Calculations on a neutral H interstitial in Ba3Sc2WO9 (P-3m1) (30-atom cell) with DFT (r2SCAN) yield a maximum displacement of a host atom from its unrelaxed position of 0.203 Å. With rev-vdW-DF2, we obtain for GaAlSb$_2$(1 0 0) surface (#31) (8.7 Å thick film) a CBM depth below vacuum of 4.05 eV. Calculations on the point defect $\mathrm{Ge_{B}}^{0}$ in Ba$_2$Ir$_2$BGe$_2$ (#12) (pure-element reservoirs, 28-atom supercell) with rev-vdW-DF2 (remark: doubtful: it includes the strain energy of another functional's geometry) yield an energy of formation of 0.90 eV. Calculations on the point defect $\mathrm{Ge_{Sb}}$ (next to 4 Ga) in Ga$_3$AlPSb$_3$ (#38) (site fraction 1/12) with DFT (r2SCAN) yield a cell length a of 4.177 Å, a lattice parameter b of 8.412 Å, a cell parameter along the c axis of 11.93 Å, a mean dopant-site bond length (CN = 4) of 2.438 Å and a relative variation of the volume per atom of -1.518 %. With DFT (r2SCAN), we obtain for AgCdGaTe$_3$ (#8) (remark: doubtful: the gap is so narrow that the bands may be inverted) a CBM effective mass of 0.06 m_e. Calculations on an atomically thin sheet of BiSe$_2$ (#12) (1L) with HSE06+D3 yield a calculated E$_{gap}$ of 1.85 eV. Calculations on a neutral C-on-N antisite in a sheet of NiCuC4N4 (20-atom cell) with DFT (r2SCAN) yield a net magnetic moment of the simulation cell (spin only) of 1 μ_B and a largest on-site spin moment of 0.665 μ_B. With HSE03, we obtain for the (100) surface of Sc5GeSe5 (C2/m) (11.4 Å film) an electron work function of 3.66 eV. Calculations on CaCu$_4$Zn$_4$(1 0 1) surface (#87) (15.1 Å thick film) with DFT (LDA) (remark: doubtful: it includes the strain energy of another functional's geometry) yield a surface energy per unit area of 1.41 J/m². With DFT (r2SCAN), we obtain for the point defect $\mathrm{C_{N}}$ (site 1 of 8) in Sc$_2$InAlN$_4$ (#25) (6.25% C-doped) (remark: doubtful: the cells may differ in a second way, such as a distortion that only some of them made, so their differences needn't come from the stated change) a cell length a of 3.148 Å, a lattice parameter b of 4.520 Å, a cell parameter along the c axis of 12.57 Å, a mean dopant-site bond length (CN = 6) of 2.211 Å and a relative variation of the volume per atom of 1.133 %. Calculations on the (100) surface of CaCo2B2N (I4/mmm) (6.9 Å film) with rMS-RPBEl yield a total magnetic moment per atom of 0.28 μB/atom. With HISS, we obtain for ZrAuIn(11$\bar{2}$0) surface (#186) (11.4 Å thick film) a DOS near E$_F$ (about ±0.2 eV) of 0.474 states/eV per atom. With vdW-DF-cx, we obtain for a neutral Pt vacancy (site 1 of 4) in Mg2Pt9Sn (P4/mmm) (24-atom cell, from the pure elements) (remark: doubtful: it includes the strain energy of another functional's geometry) an energy of formation of 1.26 eV. With hybrid DFT (HSE06), we obtain for the point defect $\mathrm{N_{i}}^{0}$ in Hf$_2$GeSb (#160) (pure-element reservoirs, 28-atom supercell) (remark: doubtful: it includes the strain energy of another functional's geometry) an energy of formation of 0.05 eV. With DFT (LDA), we obtain for Pt$_6$Ni$_5$Si(0 1 0) surface (#65) (11.5 Å thick film) a DOS near E$_F$ (about ±0.2 eV) of 1.502 states/eV per atom, a spin polarization near E$_F$ of -45.08 % and a largest on-site spin moment of 0.691 μ_B. Calculations on Ca$_2$ScBiO$_6$(0 1 0) surface (#14) (8.6 Å thick film) with DFT (r2SCAN) yield an ionisation energy of 6.26 eV.